{"compound": "bilayer GaSe-structure In₂SeTe in AbbA BccB stacking with Te faces meeting at the interface (Se-In-In-Te below, Te-In-In-Se above)", "system": "bottom-up stacking notation, uppercase anions", "method": "optB86b-vdW", "remark": "not checked against measurements; sensitive to the choice of valence shells", "vertical distance between the nearest atomic planes of adjacent layers [angstrom]": 3.276}
{"compound": "HfSSe (Se-Hf-S from the bottom) on HfS₂ bilayer in AbC AbC stacking", "system": "stacking written from the bottom layer up, anion sites capitalized, lattice mismatch fully accommodated by strain", "method": "DFT (LDA)", "remark": "not checked against measurements", "vertical distance between the nearest atomic planes of adjacent layers [angstrom]": 2.828, "potential step (top vacuum minus bottom vacuum) [mV]": 21.6, "rigid-layer shear (C) mode frequency [1/cm]": 18.5, "interlayer breathing mode frequency in the rigid-layer approximation [1/cm]": 34.5}
{"compound": "parallel bilayer GaS with AbbA BccB stacking", "system": "out-of-plane pressure of 1 GPa, stacking labeled bottom to top, anions in uppercase", "method": "r²SCAN+rVV10", "remark": "not checked against measurements", "vertical distance between the nearest atomic planes of adjacent layers [angstrom]": 3.035, "potential step (top vacuum minus bottom vacuum) [mV]": -15.5, "rigid-layer shear (C) mode frequency [1/cm]": 19.8, "interlayer breathing mode frequency in the rigid-layer approximation [1/cm]": 37.6, "V_top − V_bottom (mean electrostatic potential at each layer's atoms) [mV]": -15.9, "bottom-to-top interlayer electron transfer Δn [×10¹² cm⁻²]": 0.79}
{"compound": "a parallel bilayer of H-WTe2 in AbA BcB stacking", "system": "sites lettered from the bottom, anions in capitals", "method": "r²SCAN+rVV10", "vertical distance between the nearest atomic planes of adjacent layers [angstrom]": 3.593, "rigid-layer shear (C) mode frequency [1/cm]": 12.7, "interlayer breathing mode frequency in the rigid-layer approximation [1/cm]": 20.9}
{"compound": "heterobilayer of parallel GaSe-type AlSe stacked on SnS₂ in the AbC AbbA configuration", "system": "stacking written from the bottom layer up, anion sites capitalized, lattice mismatch fully accommodated by strain", "method": "DFT (LDA)", "remark": "not checked against measurements", "vertical distance between the nearest atomic planes of adjacent layers [angstrom]": 2.937, "potential step (top vacuum minus bottom vacuum) [mV]": 177.9, "rigid-layer shear (C) mode frequency [1/cm]": 19.4, "interlayer breathing mode frequency in the rigid-layer approximation [1/cm]": 31.2}